Computed values

## anion dissociation (WOCl3⁻ → WOCl2 + Cl⁻, gas phase)
ωB97M-V//ωB97X-D3(BJ) results
remark: not checked against measurements; a ground state's spin is unsure
D(0 K): 2.68 eV